crystal & symmetry & method & remark & maximum zone-center phonon frequency (no LO-TO splitting) [cm-1] \\
\hline
RhSrP & P$\bar{6}$m2, hexagonal & AM05 & without LO-TO splitting & 318 \\
silicon ditelluride & Fd$\bar{3}$m, cubic & MACE-MPA-0 (machine-learned potential) & without LO-TO splitting & 288 \\